Simulation summary

Calculations on Al1 As1 Ga1 P1 (space group R3m, #160) with DFT (r2SCAN) yield an average volume per atom of 21.6 Å^3/atom.
Calculations on Al8 O28 Pd1 Si7 (space group P1, #1) with DFT (r2SCAN) yield a bulk modulus of 130 GPa.
Calculations on an In1 O1 Pr3(100) slab (space group Pm-3m, #221) with DFT (r2SCAN) yield an adsorption energy of intact N2 (r²SCAN) of -2.20 eV.
Calculations on the (021) surface of Ca7GeRu16O48 (space group Cm) with DFT (PBEsol) (remark: may be polar) yield an E_surf of 0.76 J/m^2.